{"compound": "trigonal Al5 B2 In1 N8", "space_group": "P3m1", "method": "DFT (PBEsol)", "hole conductivity effective mass (directional harmonic mean) [mₑ]": 0.932}
{"compound": "tetragonal Ga7 N1 P6", "space_group": "I-4m2", "method": "r2SCAN meta-GGA", "enthalpy of formation [eV per atom]": -0.44}
{"compound": "cubic Nb1 Ru2 Zn1", "space_group": "Fm-3m", "method": "vdW-DF-cx", "mean density of states in a window of roughly ±0.2 eV centred on EF [states/eV per atom]": 0.869, "average Fermi velocity [10⁵ m/s]": 3.571, "G_VRH [GPa]": 89.03, "VRH-averaged elastic modulus E [GPa]": 237.8, "stiffness matrix element C11 [GPa]": 315.6, "stiffness matrix element C12 [GPa]": 203.1}
{"compound": "cubic Cr1 Ge1 V6", "space_group": "Pm-3", "method": "SCAN", "mean density of states in a window of roughly ±0.2 eV centred on EF [states/eV per atom]": 0.758}
{"compound": "orthorhombic magnesium indium oxide", "space_group": "Cmce", "system": "cell parameters taken from MgLa2O4", "method": "DFT (PBEsol)", "calculated Eg^dir [eV]": 0.171}
{"compound": "Sc2YS", "space_group": "R-3m", "method": "r2SCAN meta-GGA", "mean density of states in a window of roughly ±0.2 eV centred on EF [states/eV per atom]": 1.208, "average Fermi velocity [10⁵ m/s]": 1.747, "G_VRH [GPa]": 26.95, "VRH-averaged elastic modulus E [GPa]": 70.46, "stiffness matrix element C11 [GPa]": 109.4, "stiffness matrix element C12 [GPa]": 35.21}
{"compound": "Mg2GaSbN4", "space_group": "Pmc21", "method": "BEEF-vdW", "remark": "doubtful", "hole conductivity effective mass (directional harmonic mean) [mₑ]": 1.563}
{"compound": "tetragonal Pd9 Ta2 V1", "space_group": "P4/mmm", "method": "r2SCAN meta-GGA", "enthalpy of formation [eV per atom]": -0.37}
{"compound": "orthorhombic Al1 Se1 Zr3", "space_group": "Cmcm", "system": "cell parameters taken from Zr3AlS", "method": "DFT (PBEsol)", "mean density of states in a window of roughly ±0.2 eV centred on EF [states/eV per atom]": 0.800}
{"compound": "tetragonal Hf4 Mo1 Si3", "space_group": "I4/mcm", "system": "ε_biax = +1.6% in the (110) plane", "method": "SevenNet-0 (machine-learned potential)", "strain energy per atom [meV atom⁻¹]": 5.980, "average in-plane stress (tensile positive) [GPa]": 3.470}
{"compound": "tetragonal Al5 Ni4 Ti1", "space_group": "P4/mmm", "method": "HSE06 hybrid DFT", "calculated Eg [eV]": 0.00}
{"compound": "orthorhombic Ni1 Pd1 Sr1 Zn5", "space_group": "Imm2", "method": "PET-OMat-S (machine-learned potential)", "bulk modulus B0 [GPa]": 52}
{"compound": "cubic Hg1 Pb3 S4", "space_group": "P-43m", "method": "DFT (PBEsol)", "lowest optical-branch frequency at the BZ center (negative for an imaginary mode) [cm⁻¹]": -28.94}
{"compound": "orthorhombic Ga1 In1 Mo2 O8", "space_group": "Imm2", "system": "under 7.5 GPa", "method": "DFT (PBEsol)", "magnetic moment [μ_B/atom]": 0.15}
{"compound": "half-Heusler ErNiBi", "method": "HSE06 hybrid DFT", "magnetic moment [μ_B/atom]": 1.00}
{"compound": "HfTi4N", "space_group": "C2/c", "method": "PET-MAD-S 1.6 (machine-learned potential)", "remark": "without LO-TO splitting", "highest optical phonon frequency at Γ [cm⁻¹]": 552}
{"compound": "trigonal Be1 Se2 Te1 Zn2", "space_group": "P3m1", "system": "ε_biax = +1.5% in the (10-10) plane", "method": "DFT (PBEsol)", "electron effective mass m* [mₑ]": 0.12}
{"compound": "Zr3Ta3Si4", "space_group": "Amm2", "method": "LAK", "remark": "doubtful: it includes the strain energy of another functional's geometry", "enthalpy of formation [eV per atom]": -0.78}
{"compound": "hexagonal Al6 Ga2 Ir1", "space_group": "P-62m", "method": "HSE06 hybrid DFT", "stiffness matrix element C33 [GPa]": 105.0, "stiffness matrix element C44 [GPa]": 39.60, "polycrystalline Poisson's ratio ν (Hill average)": 0.285, "aggregate compressional wave velocity VP [km s⁻¹]": 5.300, "polycrystalline transverse sound velocity [km s⁻¹]": 2.905, "Debye temperature ΘD from the average sound velocity [K]": 378.3}
{"compound": "orthorhombic Cd1 F8 H4 Sr1", "space_group": "F222", "method": "r2SCAN meta-GGA", "remark": "doubtful", "hole conductivity effective mass (directional harmonic mean) [mₑ]": 3.259}
{"compound": "cubic C4H12Br4FeAs", "space_group": "F-43m", "system": "under 3 GPa", "method": "mBEEF", "hole conductivity effective mass (directional harmonic mean) [mₑ]": 0.911, "max. atomic spin moment ms [Bohr magnetons]": 3.834}
{"compound": "hexagonal C1 Ta1 Ti2", "space_group": "P6_3/mmc", "system": "under 15 GPa", "method": "PBEsol+DMFT", "maximum dynamically screened moment of a d shell in the paramagnetic state [Bohr magnetons]": 0.096, "maximum instantaneous local moment of a d shell [Bohr magnetons]": 1.549, "quasiparticle mass enhancement factor m*/mb": 1.071}
{"compound": "tetragonal Ca2 Ge1 O6 Ti1", "space_group": "I4/m", "method": "HSE06 hybrid DFT", "calculated Eg^dir [eV]": 4.666, "median ħω of optical transitions [eV]": 9.965}
{"compound": "trigonal Hf1 S1 Se5 Sn2", "space_group": "P3m1", "system": "uniaxially strained by +1.5% along [1-100]", "method": "r²SCAN+D3(BJ)", "remark": "doubtful: two programs disagree under rev-vdW-DF2", "hole conductivity effective mass (directional harmonic mean) [mₑ]": 0.623}